First-principles data

r2SCAN+rVV10 predicts that C13H20O6S (P-1, No. 2) has an effective mass mn* for electrons 18° away from [110] of 16 mₑ and a conduction-band effective mass at 8° from the c axis of 33 mₑ.
r2SCAN+rVV10 gives Ba3PtS2 (Immm) a modulus of elasticity in shear of 24.5 GPa, an elastic modulus (E) of 62.3 GPa, a Poisson's ratio of 0.27, a ρ_calc of 5.74 g cm⁻³, a modulus of hydrostatic compression of 45.0 GPa and a universal elastic anisotropy (AU) of 1.1.
r2SCAN gives Ca2ZnMoO6 (P21/c) a Ca-site Vzz of -2.12 ×10²¹ V/m², an EFG asymmetry (Ca) of 0.24, an absolute value of the nuclear quadrupole coupling constant of calcium of 2.09 MHz, a max. NQR freq. (Ca) of 0.446 MHz, a Zn-site Vzz of -1.32 ×10²¹ V/m² and an EFG asymmetry (Zn) of 0.28.
r2SCAN predicts that Ni3TiTe4 (P-43m, No. 215) has a mean Bader charge on nickel atoms of -0.01 e, a mean Bader charge on titanium atoms of 1.43 e and a mean Bader charge on tellurium atoms of -0.35 e.